Simulation summary

- orthorhombic SnMgSrSe4 [Fdd2]: HSE06 theoretical band gap 2.87 eV [expt.: SnMgSrSe4 (orthorhombic): band gap = 1.8 eV]
- monoclinic SmNaP2S6 [P2_1/c]: r2SCANh (remark: 4f levels left out) theoretical band gap 3.79 eV
- orthorhombic Cu3PS4 [Pmn2_1], r²SCAN-relaxed geometry: r2SCANh theoretical band gap 2.07 eV
- foordite Nb2SnO6, r²SCAN-relaxed geometry: DD-r2SCANH with spin-orbit coupling theoretical band gap 2.83 eV [expt.: optical gap = 2.3 eV (powder, diffuse reflectance)]
- antifluorite Rb2O: vdW-DF3-opt2 theoretical band gap 1.31 eV
- spinel Cr2ZnO4: B3LYP theoretical band gap 4.69 eV
- monoclinic Pb7O7BBr3 [C2/c], r²SCAN-relaxed geometry: G0W0 from r2SCAN theoretical band gap 3.34 eV
- cubic perovskite CaCsCl3: HSE06 theoretical band gap 6.69 eV